Simulation summary

Crystal, Symmetry, Case, Theory, Remark, Result
Sc4PtAu2Ga, R-3m, on the lattice of Sc4PtCu2Ga, DFT (r2SCAN), -, elastic constant C33 255.5 GPa; elastic constant C44 44.28 GPa; Poisson's ratio (Voigt–Reuss–Hill average) 0.355; polycrystalline P-wave velocity 4.695 km/s; polycrystalline transverse sound velocity 2.223 km/s; elastic Debye temperature θ_D 286.4 K
Sn4Ge2S3Te3, "P2/m, No. 10", -, PET-MAD-S 1.6 (machine-learned potential), -, V/N 27 A^3/atom
Cr2PdTe6, P-31m, -, r²SCAN+rVV10, -, V/N 26 A^3/atom
ordered Ge1.5Si0.5C3, "R3m, No. 160", -, vdW-DF, doubtful: it includes the strain energy of another functional's geometry, E_f 0.9 eV per atom
Ti2NbWC3, "Cm, No. 8", +2.4% biaxial strain in the (001) plane, DFT (r2SCAN), -, cell length a 10.36 Å; unit cell dimension b 3.160 Å; unit-cell edge length c 5.254 Å; ρ 8.036 g/cc; average nearest-neighbor distance ⟨d_NN⟩ 2.107 Å; smallest first-neighbour distance of carbon 2.085 Å
Hf3S5Se, "Cm, No. 8", -, PET-MAD-S 1.6+D3(BJ) (machine-learned potential), without LO-TO splitting, maximum zone-center phonon frequency (no LO-TO splitting) 326 cm^-1
V3Ru2Fe2, "C2/m, No. 12", spins parallel, DFT (PBEsol), -, V/N 12 A^3/atom
ordered Ni3Si0.5Ge0.5, "P4/mmm, No. 123", P4/mmm order with 67% unlike pairs, PET-OMAD-S (machine-learned potential), -, V/N 11 A^3/atom
C20H17ClN2O4, "P1, No. 1", at 8 GPa, HSE06+D3, -, distance from H to its farthest first-shell neighbor 1.086 Å; change in cell volume -22.82 %
tetragonal TiIr, -, -2.4% uniaxial strain along [001], DFT (LDA), -, density of states within about 0.2 eV of the Fermi energy 1.010 states/eV per atom; mean Fermi velocity ⟨v_F⟩ 4.104 10⁵ m/s
TiNb3Co7Ag, "R3m, No. 160", -, PET-OMat-S (machine-learned potential), -, elastic constant C44 88.26 GPa; Poisson's ratio (Voigt–Reuss–Hill average) 0.275; polycrystalline P-wave velocity 5.872 km/s; polycrystalline transverse sound velocity 3.272 km/s; elastic Debye temperature θ_D 458.0 K
marcasite FeS2, Pnnm, -, DFT (LDA), -, computed lowest direct band-gap energy E_dir 0.978 eV
ordered Ga0.5Al0.5P0.5Sb0.5, "P3m1, No. 156", +1.12% shear strain between [0001] and [11-20], PET-MAD-S 1.6 (machine-learned potential), without LO-TO splitting, maximum zone-center phonon frequency (no LO-TO splitting) 414 cm^-1
SbSe2, "C2, No. 5", -, r²SCAN+D3(BJ), doubtful, m_e* 0.30 m₀
XeF4, "I4/m, No. 87", at 4 GPa, HSE06+D3(BJ), -, m_e* 1.66 m₀
WNb2S6, "P-6m2, No. 187", -, mTASK, -, density of states within about 0.2 eV of the Fermi energy 0.546 states/eV per atom